DFT results

In6Rh4La [I-42m, No. 121]
functional: r²SCAN
reflectivity (450 nm): 47 %
reflectivity (550 nm): 52 %
reflectivity (633 nm): 56 %
reflectivity (650 nm): 56 %

AlGa2Pd4Mg [R-3m, No. 166]
functional: r²SCAN
reflectivity (450 nm): 23 %
reflectivity (550 nm): 55 %
reflectivity (633 nm): 83 %
reflectivity (650 nm): 86 %

Sn4GaMg [P2_1/c, No. 14]
functional: r²SCAN
reflectivity (450 nm): 82 %
reflectivity (550 nm): 82 %
reflectivity (633 nm): 82 %
reflectivity (650 nm): 82 %

GaPtY [Pnma, No. 62]
functional: r²SCAN
reflectivity (450 nm): 42 %
reflectivity (550 nm): 47 %
reflectivity (633 nm): 52 %
reflectivity (650 nm): 52 %

potassium hexaboride [Pm-3m, No. 221]
functional: r²SCAN
reflectivity (450 nm): 10 %
reflectivity (550 nm): 0.0 %
reflectivity (633 nm): 68 %
reflectivity (650 nm): 73 %

AlZnScY [F-43m, No. 216]
functional: r²SCAN
reflectivity (450 nm): 51 %
reflectivity (550 nm): 55 %
reflectivity (633 nm): 57 %
reflectivity (650 nm): 57 %

CH5S [Cc, No. 9]
functional: r2SCAN+rVV10
reflectivity (450 nm): 20 %
reflectivity (550 nm): 35 %
reflectivity (633 nm): 35 %
reflectivity (650 nm): 35 %

SnNi2Ti2 [Cmmm, No. 65]
functional: r²SCAN
reflectivity (450 nm): 55 %
reflectivity (550 nm): 52 %
reflectivity (633 nm): 54 %
reflectivity (650 nm): 54 %